Simulation summary

At the r²SCAN+rVV10 with HSE06 band edges level, Zr on the Sn site (Zr_Sn) in S3SnZr in No. 62 (optimal growth conditions for forming the defect) (remark: further charges may be stable) shows an energy of formation for net charge +2 with the electron chemical potential at the VBM of -0.41 eV and an energy of formation for net charge +1 with the electron chemical potential at the VBM of 0.59 eV.
According to r²SCAN+U+rVV10, ordered MnBr1.5Cl0.5 in No. 12 has an energy above the ground-state hull of 4 meV atom⁻¹ and a calculated density of 4.08 g/cc.
According to HSE, the Ba4NaO12Sb3(310) surface in No. 229 (terminated by 2 O (out of 3 O) over Ba2Sb2O2, from the bulk band edges) has an ionization energy of 6.01 eV.
At the r²SCAN+rVV10 with HSE06 band edges level, interstitial Se in MgZnSe2 in R3m shows a zero-phonon line energy E_ZPL for capture of an electron by the defect with charge +1 of 2.24 eV, a relaxation energy for electron capture in charge state +1 of 0.34 eV, an average vibrational quantum for electron capture by a centre of charge +1 of 22 meV, a lower limit of the Huang-Rhys parameter for electron capture at q = +1 of 15.3, a classical electron capture barrier for charge state +1 of 2.62 eV and a peak photon energy emitted if electron capture by the +1 charge state is radiative of 1.90 eV.
At the r²SCAN with HSE06 band edges level, Be on the Mg site (Be_Mg) in BeMgO2 in No. 33 (optimal growth conditions for forming the defect) shows an energy of formation for net charge +1 with the electron chemical potential at the VBM of -0.79 eV and an energy of formation for net charge 0 with the electron chemical potential at the VBM of 0.29 eV.
According to r²SCAN+rVV10, the Al2SiTe(101) surface in No. 122 (terminated by half a plane of Al over Te, from the bulk band edges) has an electron affinity of 3.72 eV.
According to r²SCAN with HSE06 band edges, Fe incorporated on the Mg sublattice (Fe_Mg) in orthorhombic GeMgN2 (optimal growth conditions for forming the defect) has an energy of formation for net charge +3 with the electron chemical potential at the VBM of 0.25 eV, an energy of formation for net charge +2 with the electron chemical potential at the VBM of -0.30 eV, an energy of formation for net charge +1 with the electron chemical potential at the VBM of -0.33 eV, an energy of formation for net charge 0 with the electron chemical potential at the VBM of 1.93 eV and an energy of formation for net charge -1 with the electron chemical potential at the VBM of 6.38 eV.
According to r²SCAN+rVV10 with HSE06 band edges, a vacancy on the P sublattice (V_P) in P3ScSr3 in No. 14 (4e (0.38, 0.08, 0.66)) has a (3+/2+) CTL above the VBM of 0.09 eV, a (3+/2+) CTL below the CBM of 2.25 eV, a (2+/+) CTL above the VBM of 1.12 eV, a (2+/+) CTL below the CBM of 1.23 eV, a (+/0) CTL above the VBM of 2.24 eV and a (+/0) CTL below the CBM of 0.11 eV.
According to r²SCAN, the Ba3GeO5(100) surface in No. 130 (terminated by Ba over O, from the bulk band edges) has an ionization energy of 3.34 eV.
According to r²SCAN with HSE06 band edges, a vacancy on the O sublattice (V_O) in GeO14Ti3Y4 in No. 166 (18h site at (0.13, 0.87, 0.44), under the most favorable growth conditions for the defect) (remark: further charges may be stable) has an energy of formation for net charge +2 with the electron chemical potential at the VBM of -4.89 eV and an energy of formation for net charge 0 with the electron chemical potential at the VBM of 2.16 eV.
At the r²SCAN+rVV10 with HSE06 band edges level, S incorporated on the O sublattice (S_O) in O4PSb in No. 11 (2e site at (0.39, 0.25, 0.55), most favorable growth conditions for the defect) (remark: further charges may be stable) shows a defect formation energy at mid-gap of 1.00 eV.
According to r²SCAN, a dilute Cu solute in Co3Ru in P-6m2 (remark: it replaces Ru) has an enthalpy of solution at saturation of -0.12 eV and a misfit volume ΔV of -2.3 Å³ per solute atom.